Formula  Theory  Remark  Result
Ti0.3333O0.6667 glass  r2SCAN  a learned potential made the glass  static dielectric constant 33.00; optical dielectric constant 5.60
HfO2-Al2O3-Ta2O5 glass (19.9 mol% Al2O3 and 17.1 mol% Ta2O5, balance HfO2)  r2SCAN+rVV10  a learned potential made the glass  mean Born charge of Al 3.07 e; mean Born charge of Hf 4.92 e; mean Born charge of O -2.31 e; mean Born charge of Ta 5.65 e